Simulation summary

amorphous SiO2 with 4.1 OH per nm², cell's unreacted O-H bonds (2, held in place) around the step O-H* + O-SiMe2(NMe2)* → (O)2SiMe2* + HNMe2 (earlier: SiMe2(NMe2)2 binds at O-H and loses NMe2 as HNMe2), 1.5 nm² cell; PBEsol Born charges (remark: not checked against measurements; one small patch, and a learned potential made the glass; the product may have lower forms; rough, from few k-points); total IR absorption intensity of these bonds' stretches in the step's product state (E-field along the surface normal): 37 km/mol
Ge(110) slab with H atoms on the remaining surface sites, cell's unreacted Ge-H bonds (9, held in place) around the step SiH4(g) → SiH3* + H* (at two bonded surface atoms (bare Ge and bare Ge)), A_cell = 1.4 nm²; PBEsol Born charges (remark: not checked against measurements; rough, from few k-points); total integrated IR intensity of their stretching bands before the step (out-of-plane polarization): 135 km/mol
Si(001)-2×1 with all other surface sites capped by H, cell's unreacted Si-H bonds (14, held in place) around the step Cl* + H* → HCl(g) (with one atom from each of two neighbouring top atoms that aren't dimerised (SiH-Cl and GeH-H); each site atom also has an outer H), A_cell = 2.4 nm²; PBEsol Born charges (remark: not checked against measurements; rough, from few k-points); total integrated IR intensity of their stretching bands before the step (out-of-plane polarization): 168 km/mol
hydrogen-terminated 4H-SiC(0001̄) surface with bilayer-high steps, cell's unreacted Si-H bonds (3, held in place) around the step SiH2(g) + H* → SiH3* (at a surface Si atom at a step's edge; with very narrow terraces), A_cell = 2.6 nm²; PBEsol Born charges (remark: not checked against measurements; the product may have lower forms; rough, from few k-points); total IR absorption intensity of these bonds' stretches in the step's product state (E-field along the surface normal): 12 km/mol
hydroxyl-terminated α-Al₂O₃(0001) (15.3 μ-OH/nm²), cell's unreacted O-H bonds (19, held in place) around the step O-MoF5* + H2O → O-MoF4(OH)* + HF (earlier: MoF6 binds at O-H and loses F as HF), A_cell = 1.4 nm²; PBEsol Born charges (remark: not checked against measurements; the product may have lower forms; rough, from few k-points); total IR absorption intensity of these bonds' stretches in the step's product state (E-field along the surface normal): 284 km/mol